DFT results

reaction Ni(iPr-dad)2* → Ni(iPr-dad)* + iPr-dad* on Al/Ni-terminated NiAl(110) precovered with 0.6 iPr-dad per nm², 1.64 nm² cell, iPr-dad: 1,4-diisopropyl-1,4-diazabutadiene / harmonic transition-state theory on optB88-vdW//rev-vdW-DF2 (remark: the same calculation in rev-vdW-DF2 missed its lab check on clean surfaces' barriers; the path may rise further; only an estimate, as no saddle converged; may be too fast, as any rise to the separated fragments isn't counted) / log10 of the forward rate constant in s⁻¹ at 200 °C -1.8 / log10 of the forward rate constant in s⁻¹ at 300 °C 0.4 / log10 of the forward rate constant in s⁻¹ at 400 °C 1.9
Ir(CH₂CHCH₂)₂(CH₂CCH₂) on Ir(111) with 5.0 preadsorbed CH₃C per nm², 1.61 nm² cell / RPBE//rev-vdW-DF2 (remark: the same calculation in rev-vdW-DF2 missed its lab check on clean surfaces) / ΔEf (vs. Ir(s), CH₄(g), H₂(g)) 13.42 eV / weakening of adsorption relative to the clean surface (positive if weaker) 2.85 eV
A-type La₂O₃, F_O-Hf_La, in its lowest form at each charge / HSE06 (remark: not checked against measurements) / relaxation volume for q = +1, EF at the VBM -1.2 Å³ / defect relaxation volume in charge state +1 at EF = E_CBM -0.4 Å³
oxygen migration along a Σ5 [001](310) symmetric tilt grain boundary of bcc-Ta / RPBE (remark: the same calculation in r2SCAN missed its lab check) / relative stability of substitutional O (energy above the lowest-energy O state there) 0.69 eV / relative energy of interstitial O, referenced to the most stable O state there 0.00 eV
amorphous In-Ga-Zn oxide (In:Ga:Zn = 1:3:6), Ga atom (neighbours O at 1.80, 1.83 and 1.84 Å; H at 1.74 Å; nearest metal Zn at 2.93 Å; 1.74 Å from the defect) at an O vacancy holding one H (charge 0; as H on metal; the missing O was bonded to 2 Ga and 2 Zn; nearest metals Zn at 2.0 Å, Zn at 2.1 Å, Ga at 2.1 Å, Ga at 2.3 Å and Zn at 3.1 Å) / LAK on r2SCAN geometries (remark: not checked against measurements; a learned potential made the glass; the isotropic part lacks core polarization; this form is never the stable one in HSE06) / ⁶⁹Ga Fermi-contact hyperfine constant 55.6 MHz / principal value of A(⁶⁹Ga) with the smallest magnitude 48.9 MHz / ⁶⁹Ga HFC tensor principal value of intermediate magnitude 49.2 MHz / ⁶⁹Ga hyperfine coupling Azz (largest-magnitude principal value) 68.7 MHz
α-cristobalite SiO₂(101) surface with 4.9 single silanol groups per nm², band of the Si-O stretch of OH bonded to Si (mixed with the motion of the slab's own bonds; 2 modes per cell) at the reacting site after the step O-H* + BCl3 → O-BCl2* + HCl, 1.6 nm² cell / r2SCAN+rVV10 (remark: such values missed their lab check in r2SCAN+rVV10; the product may have lower forms) / position of the band's lowest-lying mode in the harmonic approximation 962 cm⁻¹ / harmonic wave number of the uppermost mode in the band 974 cm⁻¹ / ω_harm for an E-field along the surface normal 966 cm⁻¹ / harmonic vibrational frequency (E ∥ surface) 972 cm⁻¹
ZnO, Sn_Zn-V_Zn, in its lowest form at each charge / HSE06 (remark: not checked against measurements) / hydrostatic strain-induced shift in formation energy for charge state q = 0 at ΔV/V = +1.5% -119 meV / formation enthalpy change of the defect in charge state 0 with -2% equibiaxial strain in the (001) plane 331 meV / formation enthalpy change of the defect in charge state 0 with +2% equibiaxial strain in the (001) plane -395 meV / change in defect formation energy at -1% strain under uniaxial stress along [100] for charge state 0, most favorable orientation 46 meV / change in defect formation energy at +1% strain under uniaxial stress along [100] for charge state 0, most favorable orientation -59 meV
Ti5Si3 (P63/mcm), Mn5Si3-type structure, in tension along [10-10], other stresses relaxed / r²SCAN (remark: not checked against measurements; in r2SCAN an instability sets in before the peak) / nominal tensile strain at the stress maximum 25 %
hafnon (HfSiO₄), Al_Si-Ti_Hf, charge +2, spin 3/2, about C1 symmetry, nucleus: Al with 4 O at 1.69 to 1.81 Å, part of the defect, 1.81 Å from the atom with the most spin / DD-PBE0 on HSE06 geometries (remark: the isotropic part lacks core polarization) / a_iso(²⁷Al) -14.3 MHz / axial part b of the aluminum-27 hyperfine interaction (A∥ = A_iso + 2b) -0.45 MHz
cleavage of the Si–O bond in Si(OH)₃-OH by aqueous HF₂⁻, 4 further explicit waters, etchant at 1 mol/L, associative path / ωB97M-V/C-PCM//B3LYP-D4 (remark: this method missed its lab check) / Gibbs free energy of the reactant complex relative to the separated reactants at 25 °C 1.7 kJ/mol / free energy of TS1 (Si–F formation with H transfer) relative to the isolated reactants at 25 °C 54.4 kJ/mol / ΔG of the first intermediate (adduct) vs. separated reactants at 25 °C 27.7 kJ/mol / ΔG(separated reactants → adduct Int2) at 25 °C 22.5 kJ/mol / ΔG(separated reactants → Si-O cleavage TS3) at 25 °C 21.6 kJ/mol / ΔG of the product complex vs. separated reactants (25 °C) -9.8 kJ/mol
vacancy-compensated Er-doped Pca2₁ Hf₀.₅Zr₀.₅O₂, Er on 6.25% of cation sites and vacancies on 1.56% of O sites, clamped to the polar phase's (001) plane at -2% biaxial strain, in its own lowest orientation, one quasi-random Hf15Zr15Er2O63 cell / LDA (remark: not checked against measurements) / short lattice constant of the pseudocubic cell 4.911 Å / intermediate pseudocubic lattice parameter 5.102 Å / longest pseudocubic lattice constant 5.230 Å
a free-standing (100) film of 6 cation layers cut from rutile (P42/mnm) TiO2, 2×2 cell, with 5 HF taken up on each face per 54 Å² cell / r2SCAN+rVV10 (remark: the same calculation in HSE06 missed its lab check; some molecules are loosely bound and turn easily; sensitive to the arrangement of H; the k-mesh can miss a band edge) / ionization energy (IE) from the bulk VBM to the mean vacuum level of the two faces 7.17 eV
GaN, Ca_Ga-V_N, charge +2, atom: Ca with 3 N at 2.22 to 2.26 Å, part of the defect / PBEsol ΔSCF on r2SCAN geometries (remark: such values missed their lab check, which had only other elements) / Ca 2p binding energy minus that of calcium substituting for gallium in charge state -1 2.35 eV
an O vacancy with added 2 H near the interface of HfO2/SiO2 on Si(001) (model 2), 0.0 Å into the Si from interface 1, the upper (001) face of Si against SiO2 / HISS (remark: one site in one model; shallow levels aren't counted) / Fermi-level-independent charge state within the band gap of Si 0.00 e
c-BAs, Mn_B, in its lowest form at each charge / r²SCAN (remark: not checked against measurements) / Ω_rel at q = 0 16.2 Å³ / min. slope of formation energy vs. (001) biaxial tensile strain across orientational variants of the defect, charge 0 -307 meV/% / maximum dE_f/dε over defect orientations for biaxial tensile strain in the (001) plane, charge state 0 -175 meV/% / lowest slope of formation energy vs. tensile strain among defect orientations, uniaxial stress along [110], charge 0 -151 meV/% / strain derivative of the defect formation energy for uniaxial stress along [110] (tensile strain positive), charge state 0, maximum over defect orientations -86 meV/%
Sn_In with added F near the a-HfO₂/a-In₂O₃ interface, 3.0 Å into the amorphous In2O3 from interface 1 / HISS (remark: one site in one model; not checked against measurements) / F binding energy at fixed charge state q = +1 (free-atom reference, positive = bound) 2.18 eV / E_bind of F (isolated-atom reference, positive = stable against loss of the atom), EF at the amorphous In₂O₃ CBM 3.77 eV